Calculated properties

| crystal | space group | system | functional | remark | result |
|---|---|---|---|---|---|
| InGaZnO4 in a low-density amorphous state at 5.24 g/cm³ | - | O atom (bonded to 2 In and 1 Ga; to 2 In, 1 Ga and 1 Zn without the defect; 2.97 Å from the defect) at interstitial H (charge -1; as H on metal; nearest metals Zn at 1.8 Å, In at 1.9 Å, Zn at 2.7 Å, Ga at 2.7 Å and In at 2.8 Å) | r2SCAN | such values missed their lab check; a learned potential made the glass; usually not the lowest form at this charge; includes a lasting rearrangement of the glass | C_Q(¹⁷O) 2.56 MHz; asymmetry parameter η of the electric field gradient tensor 0.55 |
| pristine (100) facet of Cu | - | ordered monolayer of the sulfonic acid C12H26O3S (R-SO3H → RSO3* + ½ H2, R = dodecyl), packing density 3.94 molecules/nm², 1 per supercell | optB88-vdW on rev-vdW-DF2 geometries | not checked against measurements; noisy by about 0.05 eV | bare-surface work function Φ0 4.84 eV |
| α-cristobalite SiO2(101) with single silanols (one OH per surface Si) at 4.9 per nm² | - | reaction O-H* + Si2Cl6 → O-Si(SiCl3)Cl2* + HCl (first ligand exchange; SiCl3 = trichlorosilyl), in-plane supercell area 1.63 nm² | ωB97M-V//r2SCAN+rVV10 with a CCSD(T) cluster correction | r2SCAN+rVV10 missed its lab check on barriers | energy barrier measured from the adsorbed state 0.88 eV; relative energy of the transition state (zero = separated reactants) 0.23 eV; reverse barrier from the adsorbed products 1.07 eV; overall energy barrier including desorption (largest rise from any state to a later one) 0.88 eV |
| GaN (P63mc) with Si on 6.25% of the Ga sites (2.7×10²¹ cm⁻³) | - | periodic array of neutral dopants, at the undoped r2SCAN lattice, no spin-orbit coupling | TASK on r2SCAN geometries | the same calculation in HSE06 missed its lab check | calculated Δ(EC − EV) on doping for the host-like band edges -0.127 eV |
| product complex of the gas-phase protolysis Cu(Me-amd) + CH3OH → Cu(CH3O) + HMe-amd | - | singlet; HMe-amd: N,N'-dimethylacetamidine, Me-amd: N,N'-dimethylacetamidinate | ωB97X-D3(BJ) | - | entropy change from the isolated reactants at 298 K and 1 bar -162.4 J/(mol K); sum of Hirshfeld atomic charges Σq over the fragment from reactant 1 0.37 e |
| reaction Cu(P(CH3)3)(acac)(g) + 3/2 [AlI3]2(g) + 7/2 H2(g) → CuAl2(s) + Al(acac)I2(g) + P(CH3)3(g) + 7 HI(g) | - | acac: acetylacetonate | rev-vdW-DF2 | this method missed its lab check, putting depositions too far uphill | E_elec(products) − E_elec(reactants) 4.91 eV; reaction free energy at 200 °C with each gas at 1 bar 2.58 eV; reaction free energy at 300 °C with each gas at 1 bar 2.16 eV; reaction free energy at 400 °C with each gas at 1 bar 1.74 eV |
| amorphous HfO2 | - | one H2 molecule, at one cell's bottleneck, in a ring of 5 Hf and 5 O atoms, centred 0.88 Å from the nearest atom of the undisturbed glass, closest contact H to O 1.74 Å | rev-vdW-DF2 on r2SCAN+rVV10 geometries | not checked against measurements; a learned potential made the glass; bonds of the glass change; for the intact gas, which may also react with the glass | permeation activation energy EP (maximum along the most favorable pathway through the glass, measured from the free gas) 1.41 eV; diffusion activation energy ED (maximum along the most favourable pathway through the glass, measured from the most stable site) 1.09 eV |
| bixbyite In2O3 | - | fluorine interstitial defect next to a substitutional gallium impurity at the indium site (F_i–Ga_In), charge -1, on the In site with 6 O at 2.18 Å, atom: Ga with 6 O at 1.92 to 2.08 Å, part of the defect | PBEsol ΔSCF on r2SCAN geometries | such values missed their lab check, which had only other elements | Ga 2p core-level binding energy shift relative to substitutional Ga on the In site in charge state 0 -0.43 eV |
| CrB-type CaSi | - | at the r2SCAN equilibrium geometry, lattice constants ordered c < a < b | PBEsol + Boltzmann transport with a constant relaxation time | the same calculation in r2SCAN missed its lab check on Hall coefficients for a constant mean free path; the mean Hall coefficient's sign depends on the scattering that is assumed; so anisotropic that a polycrystal's value can lie far from the mean | low-field Hall coefficient R0 for H ∥ a at T = 295 K -6.21 ×10⁻¹⁰ m³/C; ordinary Hall effect (OHE) coefficient in a weak b-axis magnetic field at 295 K (negative for electrons) 10.4 ×10⁻¹⁰ m³/C; ordinary Hall resistivity per unit field ρH/B at 295 K for weak B along c (negative for electron-like conduction) 5.50 ×10⁻¹⁰ m³/C; ordinary Hall coefficient R0 in the weak-field limit at 295 K, averaged over directions (negative for electron-like carriers) 3.25 ×10⁻¹⁰ m³/C |
| Ru | P63/mmc | cleavage through a sheet of interstitial B in the (0001) plane, 3.95 B per nm² or 1 per 4 primitive cells of the plane, neutral cell, cut between atomic planes 2.13 Å apart | RPBE on rescaled r2SCAN geometries | not checked against measurements | segregation energy per B atom from the bulk to the relaxed fracture surface (negative for an embrittler) -0.94 eV; relaxed (W_sep − W_sep,pure)/W_sep,pure -11.9 %; relaxed cleavage energy (sum over both faces) 4.29 J m-2 |
| a-C:H (36 at.% H, C96H54) | - | one Xe atom, at the bottleneck of one cell, 21-membered C ring, centered 1.62 Å from the nearest atom of the unperturbed glass, shortest contact Xe–H 2.14 Å | r2SCAN+rVV10 | the glass is a bond-switching model | jump distance 3.6 Å; maximum net displacement of a glass atom in the jump over the barrier 1.0 Å; single-hop migration barrier from the shallower site (coarser settings) 1.23 eV; activation energy for that single hop out of the deeper well (coarser computational settings) 3.05 eV |
| conversion of H2O2 and Si(OH)2(SiH3)2 to Si(OH)2(OOH)(SiH3) and SiH4 in an aqueous medium | - | purely implicit solvation in pure water, undissociated molecules at 1 M | PBE0-D3(BJ)/SMD//B3LYP-D4 | checked against only a few measurements | free-energy change ΔG from reactants to products at 25 °C -83.1 kJ/mol |
| single Au adatom at a square-microfacet (A-type) step on the Ni(111) surface | - | - | transition-state theory on r2SCAN+rVV10 with RPBE's prefactor | this method missed its lab check on barriers | terrace hopping rate per path at 25 °C 2.3e+10 s⁻¹ |
| Ir(111) slab with a p(2×2) array of O adatoms in threefold fcc positions (¼ monolayer) | - | surface Ir atom (bonded to 9 Ir, and to O of the adsorbate; 1.2 Å below the adsorbate-free surface's top heavy atom) beside intact adsorbed acetic acid, at a coverage of 0.98/nm² | r2SCAN on r2SCAN+rVV10 geometries | at best metastable, as a reacted form is lower | Bader effective charge of iridium in the ground state 0.17 e; Bader charge on Ir in the core-hole state, including the charge of the hole 0.00 e |
| gaseous BH(OtBu)⁻ | - | anion of: (tert-butoxo)hydridoboron | ωB97M-V//ωB97X-D3(BJ) | - | spin multiplicity of the ground state 1 |
| CH3CH* dissociation to CH3* + CH* on Al3Ta(110)-Al | - | - | r2SCAN+rVV10//rev-vdW-DF2 | the same calculation in rev-vdW-DF2 missed its lab check | activation energy from the adsorbed reactant 1.42 eV |
| H-covered Si(001)-2×1 | - | reaction SiH2(g) + H* → SiH3* (insertion in a surface bond) at a surface Ge atom next to Ge, in-plane supercell area 2.36 nm² | ωB97M-V//r2SCAN+rVV10 with a CCSD(T) cluster correction | not checked against measurements; a structure isn't fully relaxed | reaction energy from separated reactants to product -2.88 eV |
| an O vacancy holding two H in amorphous In-Ga-Zn oxide (In:Ga:Zn = 5:1:3) | - | - | r2SCAN | a learned potential made the glass; not checked against measurements | standard deviation among sites of the lowest barrier to a single H jump between cations, q = 0 0.53 eV |
| diamond cubic Si | Fd-3m, No. 227 | vanadium interstitial defect, charge +2, spin 3/2, about Td symmetry, nucleus: Si with 4 Si at 2.35 to 2.36 Å, 5.96 Å from the atom with the most spin, mean of 12 alike | DD-PBE0 on HSE06 geometries | the isotropic part lacks core polarization | A_iso(²⁹Si) -1.26 MHz; A_dip(²⁹Si) (A∥ = A_iso + 2A_dip) -0.20 MHz |
| 4H-SiC | - | substitutional palladium impurity at the silicon site (Pd_Si), h configuration on the Si sublattice, M(q = +2) = 0 μ_B, M(q = +1) = 1 μ_B | r2SCAN | such values missed their lab check | Franck–Condon energy EFC in final charge state +2, from the ground-state geometry of initial charge state +1 0.23 eV; dimensionless Huang–Rhys coupling constant S for the defect relaxing in charge state +2 from its charge +1 geometry 3.5; effective phonon energy at charge +2, +2/+1 configuration coordinate 49 meV; Franck–Condon energy EFC in final charge state +1, from the ground-state geometry of initial charge state +2 0.24 eV; dimensionless Huang–Rhys coupling constant S for the defect relaxing in charge state +1 from its charge +2 geometry 3.7; effective phonon energy at charge +1, +2/+1 configuration coordinate 53 meV |
| NiSi | Pnma | randomly placed B atoms on Si sites, 6.2 per 100 lattice sites, or 12% of the Si sites, atoms at rest, averaged over directions | LDA + Kubo-Greenwood on PBEsol geometries | not checked against measurements; the extrapolation to zero broadening is over 20% unsure; a cell changed shape, which a film might not allow | residual resistivity ρ0 18.9 μΩ cm; ratio of residual resistivity ρ0 to defect content 3.0 μΩ cm per % of sites |
| Ge_Ga defect in a free-standing GaS monolayer | - | - | rev-vdW-DF2 | - | most stable charge state for EF at midgap 1 e |
| the gas-phase ligand exchange VOCl3 + AlH3 → VH(O)Cl2 + AlH2Cl | - | - | ωB97M-V//ωB97X-D3(BJ) | not checked against measurements; the saddle lies below the separated products | enthalpy of the singlet transition state relative to the separated reactants at 298 K -53.7 kJ/mol |
| amorphous oxide with a metal composition of In:Ga:Zn = 4:1:1 | - | O atom (bonded to 4 In; to 3 In without the defect; 3.09 Å from the defect) at interstitial H (charge +1; as a hydroxyl; nearest metals In at 2.6 Å, In at 2.6 Å, In at 2.7 Å, In at 3.2 Å and In at 3.5 Å) | r2SCAN | not checked against measurements; a learned potential made the glass; the structure isn't a minimum in HSE06; without the cell's charged background, about 0.2 eV higher per unit of positive charge; with the core hole its sign may differ | O 1s BE shift (initial state only) vs. mean O BE of the defect-free film 0.05 eV; O 1s BE shift (initial state only, same atom, defective minus pristine) -0.02 eV |
| B4C | Cm | P on C's site, on the 2a site with 6 B neighbours at a mean 1.74 Å | r2SCAN | - | net atomic charge of P from Bader analysis, defect charge state +1 -1.37 e; net atomic charge of P from Bader analysis, defect charge state -1 -0.83 e |
| amorphous indium-zinc oxide (1:5 In:Zn) | - | O atom (bonded to 2 In and 2 Zn; 3.03 Å from the defect) at an O vacancy holding one H (charge +1; as H on metal; the missing O was bonded to 3 In; nearest metals In at 2.1 Å, In at 2.2 Å, In at 2.9 Å, In at 3.5 Å and Zn at 3.6 Å) | r2SCAN | such values missed their lab check; a learned potential made the glass | C_Q(¹⁷O) -0.74 MHz; asymmetry parameter η of the electric field gradient tensor 0.88 |
| antipolar orthorhombic (Pbca) Hf0.5Zr0.5O2 with Te on 3.12% of the cation sites | - | stress-free, one quasi-random Zr16Hf15TeO64 cell | r2SCAN+rVV10 | not checked against measurements | energy relative to the polar o-phase (Pca2_1) -11.6 meV per formula unit |
| amorphous oxide with a metal composition of In:Ga:Zn = 3:1:2 | - | In atom (bonded to 6 O; 3.27 Å from the defect) at interstitial H (charge -1; as H on metal; nearest metals Zn at 1.7 Å, In at 1.9 Å, Ga at 2.4 Å, Zn at 3.2 Å and In at 3.3 Å) | LAK on r2SCAN geometries | such values missed their lab check, which had only other elements; a learned potential made the glass; usually not the lowest form at this charge | ¹¹⁵In NMR quadrupolar coupling parameter C_Q -284 MHz |
| Hf/N-terminated HfN(100) with adsorbed CH2NH2 | - | - | r2SCAN+rVV10//rev-vdW-DF2 | the same calculation in rev-vdW-DF2 missed its lab check; the program warned about an electronic state | E_form (ref. CH4(g), NH3(g), H2(g)) -0.01 eV |
| the gas-phase dissociative ionization e⁻ + Rh(O2CH)2 → Rh(O2CH) + O2CH⁺ (rearranged) + 2 e⁻ | - | - | CCSD(T)//ωB97X-D3(BJ) | not checked against measurements | reaction threshold energy from thermochemistry at 0 K 11.65 eV |
| dissociative attachment of a free electron to CH2FCF2 (gas phase, products C2HF3⁻ and H) | - | parent molecule: 1,1,2-trifluoroethyl radical | CCSD(T)//ωB97X-D3(BJ) | not checked against measurements | reaction threshold energy from thermochemistry at 0 K 2.46 eV |
| the gas-phase ion-pair formation e⁻ + RuF2(OH) → RuF(OH)⁺ + F⁻ + e⁻ | - | - | PBE0-D3(BJ)//ωB97X-D3(BJ) | not checked against measurements; a ground state's spin is unsure | reaction threshold energy from thermochemistry at 0 K 9.70 eV |